Within RPBE//rev-vdW-DF2, *SiH$_3$OH → *SiH$_2$OH + *H over Ru(10$\bar{1}$1) (remark: it probably has a faster way to split; no saddle, as the path falls straight to the products; a reactant or product has no intact minimum; further bonds break past the saddle) is found to have a top of the proposed energy profile, with the gas-phase reactant as the zero of energy of -1.78 eV.
Within r2SCAN+rVV10//rev-vdW-DF2, *MoBr$_4$ → *MoBr$_3$ + *Br on Mo(110) predosed with bromine to 5.3 atoms nm⁻² (in-plane cell area 1.12 nm²) (remark: the same calculation in rev-vdW-DF2 missed its lab check on clean surfaces' barriers; the barrier may be too high, as the path starts above the reactants' lowest state; no saddle, and the path may rise further) is found to have a top of the proposed energy profile, with the gas-phase reactant as the zero of energy of -3.12 eV.